| formula | case | theory | remark | result |
|---|---|---|---|---|
| subsurface interstitial O under the stepped Ir(211) surface | 1.4 O atoms/nm², most stable site 2.15 to 4.3 Å deep | RPBE on rescaled rev-vdW-DF2 geometries | the same calculation in rev-vdW-DF2 missed its lab check on pure metals | reaction energy for H2O(g) → O(absorbed) + H2(g) (negative if exothermic) 4.83 eV; E_rel with respect to O_ads 4.77 eV |
| subsurface B interstitial in NiSi(010) (Ni/Si termination) | in the b < a < c setting, B surface density 1.7 atoms/nm², most stable site in the first 2.15 Å below the surface | r²SCAN+rVV10 on rescaled rev-vdW-DF2 geometries | the same calculation in rev-vdW-DF2 missed its lab check on pure metals; a host atom moved far off its site; metastable, as a structure with a displaced host atom lies over 1 eV lower | solution energy of boron with respect to gaseous BH3 less 3/2 H2 (exothermic negative) 0.42 eV; E_rel with respect to B_ads 0.89 eV |
| subsurface interstitial N under the Cu(110) surface | 1.8 N atoms/nm², most stable site up to 2.15 Å deep | r²SCAN+rVV10 on rescaled rev-vdW-DF2 geometries | the same calculation in rev-vdW-DF2 missed its lab check on pure metals; a host atom moved far off its site | solution energy of nitrogen with respect to gaseous NH3 less 3/2 H2 (exothermic negative) 2.50 eV; E_rel with respect to N_ads 0.75 eV |
| subsurface interstitial H under the Al-terminated γ-TiAl(110) surface | indices of the four-atom cell, 1.5 H atoms/nm², most stable site 2.15 to 5 Å deep | BEEF-vdW on rescaled rev-vdW-DF2 geometries | the same calculation in rev-vdW-DF2 missed its lab check on pure metals | absorption energy of H relative to ½ H2(g) (negative = exothermic) 0.08 eV; E_rel with respect to H_ads 0.46 eV |